{"compound": "beryllium fluoride (BeF2)", "space_group": "I4_132", "method": "DFT-HSE06", "theoretical band gap [eV]": 9.94}